DFT results

We ran r2SCAN+rVV10 on Ag₂MgSiTe₄ (#121) and found that its compression modulus is 46 GPa.

When Au₆Sn₇Si₃P₁₂ (#146) is calculated with r2SCAN+rVV10, the modulus of elasticity in shear is 35 GPa and the modulus of elasticity in tension is 92 GPa.

When Ge₃SiO₈ (#65) (carriers: holes) is calculated with HSE06 with spin-orbit coupling where it matters, averaged at 300 K, over all directions, the HSE06 mean hole effective mass m_h* is 1.36 m_e.

We ran r2SCAN on Pd₂Cu₁₁Zn₇ intermetallic (#47) and found that its crystallographic density D_x is 9.08 g cm⁻³, its E_compound − E_competing phases is 29 meV atom⁻¹, its E_coh is 3.22 eV atom⁻¹ and its DOS at the Fermi level is 0.32 per eV per atom.